At the DFT (r2SCAN) level, Pd interface diffusion at the Rh(111) ∥ α-Al2O3(0001) CSL interface (Al-terminated) (3:1 supercell match, relative rotation 30°, with the strain (-2.2% and -2.2%) applied to Al2O3) (remark: this method missed its lab check; an idealized interface; the cell's two interfaces act on each other across the thin layer) shows an energy of the substitutional Pd above the most stable state of Pd there of 0.00 eV and an energy of the pair of substitutional Pd and a vacancy on Rh sites above the most stable state of Pd there of 0.93 eV.